First-principles data

B24Fe70W6 glass / r2SCAN meta-GGA (remark: a learned potential made the glass; this method failed its lab check) / phonon thermal conductivity at room temperature 0.83 W/(m·K)
B18Co5Cu1Fe74Nb2 glass / r2SCAN meta-GGA (remark: a learned potential made the glass; some cells are partly ordered; this method failed its lab check) / phonon thermal conductivity at room temperature 0.93 W/(m·K)
Co74Fe12Zr14 glass / r2SCAN meta-GGA (remark: a learned potential made the glass; some cells are partly ordered; this method failed its lab check) / phonon thermal conductivity at room temperature 0.85 W/(m·K)
amorphous Fe45Co35B15Zr5 / r2SCAN meta-GGA (remark: a learned potential made the glass; this method failed its lab check) / phonon thermal conductivity at room temperature 0.85 W/(m·K)
B14Fe76Zr10 glass / r2SCAN meta-GGA (remark: a learned potential made the glass; this method failed its lab check) / phonon thermal conductivity at room temperature 0.82 W/(m·K)
B18Fe71Zr11 glass / r2SCAN meta-GGA (remark: a learned potential made the glass; this method failed its lab check) / phonon thermal conductivity at room temperature 0.79 W/(m·K)
B15Co65Cr6Hf14 glass / r2SCAN meta-GGA (remark: a learned potential made the glass; this method failed its lab check) / phonon thermal conductivity at room temperature 0.66 W/(m·K)
Co68Hf14Nb18 glass / r2SCAN meta-GGA (remark: a learned potential made the glass; some cells are partly ordered; this method failed its lab check) / phonon thermal conductivity at room temperature 0.63 W/(m·K)
amorphous Fe59P23Si18 / r2SCAN meta-GGA (remark: a learned potential made the glass; this method failed its lab check) / phonon thermal conductivity at room temperature 0.78 W/(m·K)
B10Co85Ga5 glass / r2SCAN meta-GGA (remark: a learned potential made the glass; some cells are partly ordered; this method failed its lab check) / phonon thermal conductivity at room temperature 0.98 W/(m·K)
B7Co18Fe67Nb8 glass / r2SCAN meta-GGA (remark: a learned potential made the glass; some cells are partly ordered; this method failed its lab check) / phonon thermal conductivity at room temperature 0.93 W/(m·K)
B18Co69Zr13 glass / r2SCAN meta-GGA (remark: a learned potential made the glass; this method failed its lab check) / phonon thermal conductivity at room temperature 0.81 W/(m·K)